Within HSE, technetium replacing tin in rutile SnO2 [#136] (charge +2, spin 1/2, about D2h symmetry, nucleus: Sn with 6 O at 2.04 to 2.17 Å, 3.76 Å from the atom with the most spin, mean of 4 alike) (remark: the isotropic part lacks core polarization) is found to have a smallest-magnitude principal value of the ¹¹⁹Sn hyperfine tensor of -51.1 MHz, a ¹¹⁹Sn hyperfine A-tensor eigenvalue with the second-largest absolute value of -51.9 MHz and a principal ¹¹⁹Sn hyperfine coupling constant of largest magnitude of -64.9 MHz.